Calculated properties

At the r2SCAN level, In2Al2N3Sb (Pm) (biaxially strained by +3% in the (100) plane) shows a DOS near E_F (about ±0.2 eV) of 0.109 states/eV per atom, an E(ε) − E(0) of 18.62 meV atom⁻¹ and an avg. in-plane stress (+ = tension) of 5.800 GPa. According to SevenNet-0 (machine-learned potential), NaRbBi2Se4 (C2) has a cell volume per atom of 33.5 A^3/atom. According to OFR2, SrPtSb2 (Cmmm) has a formation energy of -0.77 eV/atom. According to HSE06, BiAsOS2 (Ima2) has an electron effective mass of 0.29 m0. According to HLE16, K2VMnF6 (Fm-3m) has a net magnetic moment μ of 0.20 Bohr magnetons per atom. At the PBEsol level, RuAl7 (P4/mmm) shows a cell volume per atom of 15.1 A^3/atom. According to HSE06, MnFeZnAl3 (I4/mmm) (remark: doubtful: it relaxed to a cell whose proportions differ from the given one's by over 8%) has a cell volume per atom of 14.6 A^3/atom. At the HSE03+SOC level, BaZnGa (Imm2) shows a calculated E_g of 0.00 eV. According to HSE06+D3(BJ), In2Ga2SSe3 (Pm) (-3% biaxial strain in the (001) plane, other dimensions held) has a calculated E_g of 1.76 eV. At the LDA level, NiAl4Sn (P4/mmm) shows a calculated E_g of 0.00 eV. According to SevenNet-0 (machine-learned potential), KMg2BO3Br2 (R32) has a G_H of 10.66 GPa, an isotropic Young's modulus in the Voigt–Reuss–Hill (VRH) scheme of 27.65 GPa, a C11 of 70.15 GPa, a C12 of 24.10 GPa, a C13 of 12.07 GPa and a C33 of 17.87 GPa. At the r2SCAN level, HfZrTiTe6 (P3m1) (remark: doubtful: it includes the strain energy of another functional's geometry) shows a formation energy of -0.95 eV/atom.